rev-vdW-DF2 predicts that Cl adatom on Rh(100) (remark: this method missed its lab check on binding energies) has a harmonic ΔG_ads at 200 °C, 10 Pa of -2.84 eV, a harmonic ΔG_ads at 300 °C, 10 Pa of -2.63 eV and a harmonic ΔG_ads at 400 °C, 10 Pa of -2.43 eV. r²SCAN+rVV10//rev-vdW-DF2 predicts that CH2CHNH2 adsorbed on Al-terminated Ni2Al3(10-11) (remark: the same calculation in rev-vdW-DF2 missed its lab check on binding energies) has a harmonic ΔG_ads at 200 °C, 10 Pa of -1.08 eV, a harmonic ΔG_ads at 300 °C, 10 Pa of -0.79 eV and a harmonic ΔG_ads at 400 °C, 10 Pa of -0.50 eV. optB88-vdW//rev-vdW-DF2 gives CH3Cl adsorbed on Al/Cu-terminated η2-CuAl(001) (axes b < c < a) (remark: the same calculation in rev-vdW-DF2 missed its lab check on binding energies) a harmonic ΔG_ads at 200 °C, 10 Pa of 0.58 eV, a harmonic ΔG_ads at 300 °C, 10 Pa of 0.79 eV and a harmonic ΔG_ads at 400 °C, 10 Pa of 0.99 eV. optB88-vdW//rev-vdW-DF2 gives SiH2Br2 on the Sc/Si-terminated ScSi(010) surface (c < a < b setting) (remark: the same calculation in rev-vdW-DF2 missed its lab check on binding energies; an adsorbate has partly split; some starts fell apart, so it may be short-lived) a harmonic ΔG_ads at 200 °C, 10 Pa of -2.11 eV, a harmonic ΔG_ads at 300 °C, 10 Pa of -1.87 eV and a harmonic ΔG_ads at 400 °C, 10 Pa of -1.63 eV. optB88-vdW//rev-vdW-DF2 predicts that Ni(CH2CHCH2)2(ads) on NiAl(100) with Al termination (remark: the same calculation in rev-vdW-DF2 missed its lab check on binding energies) has a harmonic ΔG_ads at 200 °C, 10 Pa of -2.34 eV, a harmonic ΔG_ads at 300 °C, 10 Pa of -2.04 eV and a harmonic ΔG_ads at 400 °C, 10 Pa of -1.74 eV. rev-vdW-DF2 predicts that CH3CH(CH3)NCHCH3 adsorbed on Al/Cu-terminated θ-CuAl2(101) (remark: this method missed its lab check on binding energies) has a harmonic ΔG_ads at 200 °C, 10 Pa of 0.15 eV, a harmonic ΔG_ads at 300 °C, 10 Pa of 0.44 eV and a harmonic ΔG_ads at 400 °C, 10 Pa of 0.73 eV. r²SCAN+rVV10//rev-vdW-DF2 predicts that Ru(C6H6)(chd) adsorbed on Al/Ru-terminated RuAl(110) (chd: 1,3-cyclohexadiene) (remark: the same calculation in rev-vdW-DF2 missed its lab check on binding energies; the slab's lower magnetic state isn't used) has a harmonic ΔG_ads at 200 °C, 10 Pa of 0.05 eV, a harmonic ΔG_ads at 300 °C, 10 Pa of 0.32 eV and a harmonic ΔG_ads at 400 °C, 10 Pa of 0.59 eV. r²SCAN+rVV10//rev-vdW-DF2 predicts that Al(N(CH3)2)Br2 adsorbed on the aluminum-terminated (110) face of D0₂₃-type ZrAl3 (remark: the same calculation in rev-vdW-DF2 missed its lab check on binding energies) has a harmonic ΔG_ads at 200 °C, 10 Pa of -1.45 eV, a harmonic ΔG_ads at 300 °C, 10 Pa of -1.16 eV and a harmonic ΔG_ads at 400 °C, 10 Pa of -0.87 eV.